DFT results

(11-20)-oriented Ga3Al2PSb4 surface (space group R3m), 8.5 Å thick film; SevenNet-l3i5 (machine-learned potential); surface energy 0.43 J/m2
(110)-oriented Hf5Zn3 surface (space group P4/mmm), 9.0 Å thick film; PBEsol; surface energy 2.01 J/m2
(110)-oriented Mg2Si3O8 surface (space group C2/m), 14.2 Å thick film; r2SCAN-L (remark: doubtful: it includes the strain energy of another functional's geometry); surface energy 1.35 J/m2
(100)-oriented ScInCrF6 surface (space group C2), 11.6 Å thick film; PBEsol; surface energy 0.29 J/m2
(010)-oriented ordered K0.5Li0.5Br surface (space group Cmcm), 7.2 Å thick film; HSE06; surface energy 0.21 J/m2
(100)-oriented Cd2Zn3SSe4 surface (space group C2), 18.2 Å thick film; r2SCAN+D4 (remark: doubtful: it includes the strain energy of another functional's geometry); surface energy 0.85 J/m2
LaNb2Al4 (space group I4/mmm), (100) surface, 7.0 Å film; HSE03 (remark: doubtful: it includes the strain energy of another functional's geometry); surface energy 1.65 J/m2
(11-20)-oriented InGa3PAs3 surface (space group R3m), 4.0 Å thick film; PET-MAD-S 1.6+D3(BJ) (machine-learned potential); surface energy 0.64 J/m2
(100)-oriented BaMgBiF surface (space group P4/nmm), 13.9 Å thick film; PBEsol+D3 (remark: doubtful: it includes the strain energy of another functional's geometry); surface energy 0.83 J/m2
(101)-oriented NaPoSe2 surface (space group I41/amd), 16.0 Å thick film; PET-MAD-S 1.6 (machine-learned potential); surface energy 0.21 J/m2
(010)-oriented MgSnZn2O4 surface (space group Cm), 6.7 Å thick film; LDA (remark: doubtful: it includes the strain energy of another functional's geometry); surface energy 0.63 J/m2
(100)-oriented Cu2InAlTe4 surface (space group I-42m), 15.2 Å thick film; r2SCAN+SOC (remark: doubtful: it includes the strain energy of another functional's geometry); surface energy 0.56 J/m2
Yb5Si3 (space group P63/mcm), (10-11) surface, 7.1 Å film; PET-OMat-S (machine-learned potential) (remark: doubtful: the cells may differ in a second way, such as a distortion that only some of them made, so their differences needn't come from the stated change); surface energy 1.30 J/m2
(10-11)-oriented Y2Pd4Sn surface (space group R-3m), 7.7 Å thick film; TM (remark: doubtful: it includes the strain energy of another functional's geometry); surface energy 1.53 J/m2
Ba2Pt6SiAs (space group R-3m), (11-20) surface, 6.7 Å film; HSE06 (remark: doubtful: it includes the strain energy of another functional's geometry); surface energy 0.88 J/m2
(110)-oriented Hf3Mn2Pd surface (space group P4/mmm), 9.0 Å thick film; HSE06 (remark: doubtful: it includes the strain energy of another functional's geometry); surface energy 0.81 J/m2
(0001)-oriented ZrZn3 surface (space group P63/mmc), 4.3 Å thick film; r2SCAN+SOC; surface energy 1.45 J/m2
(110)-oriented orthorhombic PtGe surface, 7.8 Å thick film; MACE-MPA-0 (machine-learned potential); surface energy 1.07 J/m2
Al4PAs2Sb (space group I-42m), (100) surface, 11.5 Å film; PBEsol; surface energy 1.09 J/m2
MnNi2Zn (space group I4/mmm), (100) surface, 5.6 Å film; HSE06 (remark: doubtful: it includes the strain energy of another functional's geometry); surface energy 1.59 J/m2
(100)-oriented Au2Ag surface (space group Cmcm), 4.1 Å thick film; EAM (force field); surface energy 1.01 J/m2
(11-20)-oriented Li4ZnN2 surface (space group R-3m), 9.0 Å thick film; PET-OMAD-S+D3(BJ) (machine-learned potential); surface energy 1.37 J/m2
In5As2Sb3 (space group R-3m), (11-20) surface, 8.2 Å film; LDA (remark: doubtful: it includes the strain energy of another functional's geometry); surface energy 0.62 J/m2
(0001)-oriented CaMg3Cu3 surface (space group P63/m), 8.4 Å thick film; HSE06 (remark: doubtful: it includes the strain energy of another functional's geometry); surface energy 0.80 J/m2
(100)-oriented YAuO surface (space group P4/nmm), 9.5 Å thick film; MACE-MPA-0 (machine-learned potential); surface energy 0.93 J/m2
RbBiF6 (space group R-3), (11-20) surface, 15.7 Å film; LDA (remark: doubtful: it includes the strain energy of another functional's geometry); surface energy 0.16 J/m2
(100)-oriented TiBi2 surface (space group Fddd), 7.2 Å thick film; r2SCAN; surface energy 0.71 J/m2
(100)-oriented ScCuOS surface (space group P4/nmm), 7.2 Å thick film; HSE06 (remark: doubtful: the cells may differ in a second way, such as a distortion that only some of them made, so their differences needn't come from the stated change); surface energy 0.66 J/m2
(010)-oriented DyTaO4 surface (space group P2/c), 10.9 Å thick film; PBEsol (remark: not the ground state); surface energy 0.70 J/m2
(110)-oriented Ta5Nb4Pd surface (space group P4/mmm), 9.3 Å thick film; optPBE-vdW (remark: doubtful: it includes the strain energy of another functional's geometry); surface energy 2.28 J/m2
(11-20)-oriented SrGeTeO6 surface (space group P312), 7.6 Å thick film; HSE06; surface energy 1.22 J/m2
(10-10)-oriented MgPb3S4 surface (space group R-3m), 3.5 Å thick film; PET-OMAD-S (machine-learned potential); surface energy 0.49 J/m2